Simulation summary

Calculations on orthorhombic Hg2SeTe(110) (Pmn21) (12.0 Å thick layer) with LAK (remark: doubtful: it includes the strain energy of another functional's geometry) yield a surface energy of 0.16 J/m².

Calculations on a (11-20) slab of rhombohedral molybdenum gallium carbide (Mo2GaC) (R3m) (7.5 Å thick layer) with HSE12 (remark: doubtful: it includes the strain energy of another functional's geometry) yield a surface energy of 2.47 J/m².

With optB88-vdW, we obtain for the (11-20) surface of LuCuSi (P63/mmc) (6.1 Å film) (remark: doubtful: it includes the strain energy of another functional's geometry) a surface energy of 1.81 J/m².

Calculations on the (001) surface of Bi5Se8 (F-43m) (11.9 Å film) with hybrid DFT (HSE06) (remark: doubtful: it includes the strain energy of another functional's geometry) yield a surface energy of 0.12 J/m².

Calculations on a (100) slab of tetragonal silver copper indium sulfide (AgCuIn2S4) (I-42m) (5.6 Å thick layer) with PET-OMat-S (machine-learned potential) yield a surface energy of 0.45 J/m².

Calculations on orthorhombic InAgSe2(010) (8.5 Å thick layer) with PBEsol+D3 (remark: doubtful: it includes the strain energy of another functional's geometry) yield a surface energy of 0.51 J/m².

With SevenNet-l3i5 (machine-learned potential), we obtain for tetragonal intermetallic MoCr3Rh4(100) (I4/mmm) (3.7 Å thick layer) (remark: not the ground state) a surface energy of 1.69 J/m².

Calculations on a (100) slab of tetragonal nickel tin selenide (Ni6SnSe2) (I4mm) (3.6 Å thick layer) with SevenNet-0 (machine-learned potential) yield a surface energy of 0.88 J/m².

Calculations on tetragonal intermetallic Ag5Ga4(100) (I4/mmm) (9.9 Å thick layer) with DFT (r2SCAN) yield a surface energy of 0.75 J/m².

With DFT (PBEsol), we obtain for rhombohedral intermetallic SrIrCuZn(11-20) (R3m) (10.7 Å thick layer) a surface energy of 1.18 J/m².

With DFT (PBEsol), we obtain for tetragonal intermetallic Rh3Cu4(110) (I4/mmm) (3.8 Å thick layer) a surface energy of 2.34 J/m².

Calculations on cubic SrGeF6(110) (Fm-3m) (8.9 Å thick layer) with N12 (remark: doubtful: it includes the strain energy of another functional's geometry) yield a surface energy of 0.55 J/m².

With MS-B86bl, we obtain for hexagonal intermetallic LaPdGa(10-10) (P-62m) (18.6 Å thick layer) (remark: doubtful: it includes the strain energy of another functional's geometry) a surface energy of 1.06 J/m².

With DFT (PBEsol), we obtain for a (111) slab of cubic platinum germanide (PtGe2) (Fm-3m) (10.4 Å thick layer) a surface energy of 0.73 J/m².

With HISS, we obtain for the (001) surface of TiMoSi (Pnma) (16.1 Å film) (remark: doubtful: it includes the strain energy of another functional's geometry) a surface energy of 2.84 J/m².

Calculations on orthorhombic Pt6Ge3Si(010) (Amm2) (3.5 Å thick layer) with BEEF-vdW (remark: doubtful: it includes the strain energy of another functional's geometry) yield a surface energy of 0.79 J/m².

Calculations on a (100) slab of orthorhombic thallium fluoride (TlF3) (Pnma) (8.8 Å thick layer) with PET-MAD-S 1.6 (machine-learned potential) yield a surface energy of 0.95 J/m².

Calculations on a (100) slab of orthorhombic magnesium mercury selenide (MgHg2Se3) (Imm2) (4.3 Å thick layer) with DFT (PBEsol) yield a surface energy of 0.24 J/m².

Calculations on the (10-11) surface of Ti7Sn4 (R-3m) (14.3 Å film) with DFT-LDA (remark: doubtful: it includes the strain energy of another functional's geometry) yield a surface energy of 1.85 J/m².

With DFT (PBEsol), we obtain for a (10-10) slab of hexagonal zirconium cobalt carbide (ZrCoC) (P-62m) (20.6 Å thick layer) a surface energy of 2.55 J/m².

Calculations on the (110) surface of Rh5Ni (P4/mmm) (5.7 Å film) with hybrid DFT (HSE06) (remark: doubtful: it includes the strain energy of another functional's geometry) yield a surface energy of 2.58 J/m².

With HSE12s, we obtain for monoclinic AgSbSe3(100) (C2/m) (13.6 Å thick layer) (remark: doubtful: it includes the strain energy of another functional's geometry) a surface energy of 0.31 J/m².

With WC, we obtain for monoclinic intermetallic Au4Ag5In(100) (C2/m) (21.7 Å thick layer) (remark: doubtful: it includes the strain energy of another functional's geometry) a surface energy of 1.37 J/m².

Calculations on the (10-10) surface of Eu2PBr (R-3m) (3.6 Å film) with hybrid DFT (HSE06) (remark: doubtful: it includes the strain energy of another functional's geometry) yield a surface energy of 0.78 J/m².